When HfZrCGe [P-6m2] is calculated with r2SCAN+SOC, the volume per atom is 16 Å^3/atom. We ran r2SCAN+D3(BJ)-ATM on La4AsPBr4 [C2/m] and found that its volume per atom is 32 Å^3/atom. We ran OFR2 on CaSr2S3 [P-3m1] and found that its volume per atom is 25 Å^3/atom. We ran r²SCAN on TaScN2 [P6_3/mmc] and found that its volume per atom is 11 Å^3/atom. We ran r²SCAN on HgW3 [Pm-3n] and found that its volume per atom is 17 Å^3/atom. We ran PET-OMAD-S (machine-learned potential) on BeMgGe2As2P2 [C2] and found that its volume per atom is 21 Å^3/atom. We ran PET-MAD-S 1.6 (machine-learned potential) on Al4PBiSb2 [R3m] and found that its volume per atom is 28 Å^3/atom. When SrAg3Ga [I4mm] is calculated with PBEsol+U, the volume per atom is 22 Å^3/atom.